Simulation summary

Br₆CoRu [C2/m] was studied in rev-vdW-DF2, where its magnetization M equals 0.36 Bohr magnetons per atom.

Within CHGNet 0.3.0 (machine-learned potential), MgCu2SiSe4 [Pmn21] (+1% uniaxial strain along [010], other dimensions held) is found to have a strain energy E_s of 0.419 meV atom⁻¹ and a uniaxial stress σ (positive in tension) of 0.610 GPa.